DFT (LDA) run on rock-salt MgO with 8 Cd for Mg in 16 formula units, one quasi-random cell, stress-free, space group P1, pseudocubic axes a ≤ b ≤ c (remark: not checked against measurements; includes local shifts around the defects) finished: mean polar displacement Δ_Mg along a = 0.002 Å, mean Mg polar displacement along the b axis = 0.002 Å, avg. Mg polar shift ∥ c = 0.003 Å, polarization estimated from nominal ionic charges = 0.1 μC/cm2